{"formula": "Zn3Mo2O9", "sg": "P21/m", "case": "(100) surface, ending in O over Mo, from the bulk band edges", "xc": "r²SCAN", "CBM depth below vacuum [eV]": 4.51}
{"formula": "KNOF2", "sg": "Pnma", "case": "(001) surface, ending in O over K, from the bulk band edges", "xc": "HSE06", "CBM depth below vacuum [eV]": 2.48}
{"formula": "monoclinic C₁₂H₁₆CaK₂N₁₂O₁₆(111̄)", "sg": "C2/m", "case": "H termination above O, from the bulk band edges", "xc": "HSE06", "CBM depth below vacuum [eV]": 1.35}
{"formula": "orthorhombic Cs₃AsSe₄(011)", "sg": "Pnma", "case": "a half-occupied layer of Se termination above Se, from the bulk band edges", "xc": "HSE06", "CBM depth below vacuum [eV]": 3.04}
{"formula": "Ni3Mo2O8(TeO3)", "sg": "C2/m", "case": "(11-1) surface, ending in O over O and O, from the bulk band edges", "xc": "HSE06", "CBM depth below vacuum [eV]": 4.17}
{"formula": "cubic ScN(210)", "case": "ScN termination above ScN, from the bulk band edges", "xc": "HSE06", "CBM depth below vacuum [eV]": 3.11}
{"formula": "beta-SnF₂(101)", "case": "Sn termination above F, from the bulk band edges", "xc": "HSE06", "CBM depth below vacuum [eV]": 1.97}
{"formula": "cubic NiSi₆₄(100)", "sg": "P4̄3m", "case": "8 Si termination above 8 Si, 8 Si, 8 Si, 8 Si, 8 Si and NiSi₈, from the bulk band edges", "xc": "r²SCAN", "CBM depth below vacuum [eV]": 4.94}
{"formula": "orthorhombic Sr₄Mn₃O₁₀(001)", "sg": "Cmce", "case": "a half-occupied layer of O termination above SrMnO₂, from the bulk band edges", "xc": "HSE06", "CBM depth below vacuum [eV]": 3.41}
{"formula": "Cu2CdSnSeS3", "sg": "Cm", "case": "(010) surface, ending in CuS over CdSnSeS, from the bulk band edges", "xc": "r²SCAN", "CBM depth below vacuum [eV]": 5.35}
{"formula": "tetragonal In₂AlAs₃(100)", "sg": "I4̄m2", "case": "In₂AlAs₃ termination above In₂AlAs₃, from the bulk band edges", "xc": "r2SCAN+rVV10", "CBM depth below vacuum [eV]": 4.39}
{"formula": "C7H6NNaO3S2", "sg": "P212121", "case": "(001) surface, ending in H over CH, from the bulk band edges", "xc": "r2SCAN+rVV10", "CBM depth below vacuum [eV]": 2.55}